First-principles data

Q: What does B3LYP-D4/C-PCM with no outer waters give for Co(C₂H₇NO)₂(H₂O)₂²⁺ (aq) (octahedral, quartet, ligand bound by 2 alcohol OH and 2 amine N, protonated at coordinated alcohol O ×2; ligand, in any protonation state: ethanolamine)?
A: The bond length from Co to the ligand's amine N is 2.125 Å, the bond length from Co to the ligand's alcohol OH is 2.182 Å, the shortest bond length from Co to water is 2.123 Å and the longest bond length from Co to water is 2.157 Å.